DFT (PBEsol) run on Ag4Au4SeS3 in Cm finished: highest zone-centre vibration of the computed cell = 320.0 cm⁻¹
r2SCAN meta-GGA run on orthorhombic CaGeSi in Imma, orthorhombic finished: energy of formation = -0.3 eV/atom
DFT (PBEsol) run on triclinic MgHgIn2F10 in P-1, triclinic finished: mean electron mass = 0.51 m_e
r2SCAN meta-GGA run on orthorhombic Hf4NbMo in Cmmm, orthorhombic finished: volume = 20 Å³/atom
LDA+SOC run on hexagonal Cu3Sn in P6_3/mmc, hexagonal, +3% equibiaxial strain in (11-20) finished: density of states within about 0.2 eV of the Fermi level = 0.279 states/eV per atom
DFT (PBEsol) run on monoclinic Cd3Al2GaSb3Te3 in Cm, monoclinic finished: energy of formation = -0.2 eV/atom
optB86b-vdW run on AuSBr in P-1 finished: calculated band gap = 0.4 eV
r2SCAN meta-GGA run on hexagonal SiSn in P-6m2, hexagonal, 2 GPa (remark: without LO-TO splitting) finished: top optical phonon = 458 cm-1
SevenNet-l3i5 (machine-learned potential) run on orthorhombic WNb2VC4 in Pmm2, orthorhombic finished: energy of formation = -0.1 eV/atom
DFT (PBEsol) run on tetragonal EuFCl in P4/nmm, tetragonal finished: largest spin moment on one atom = 6.787 μB
HSE06 hybrid DFT run on rock-salt BaO in Fm-3m, -2.4% biaxial strain in the (001) plane finished: calculated smallest direct gap = 3.052 eV; vs observed: unstrained BaO (NaCl type, Fm-3m): smallest direct gap = 3.98 eV (single crystal, 2 K, direct gap at X point)
r2SCAN+D3(BJ) run on trigonal In3Ga5Se5S3 in P3m1, trigonal, 4 GPa finished: volume = 23 Å³/atom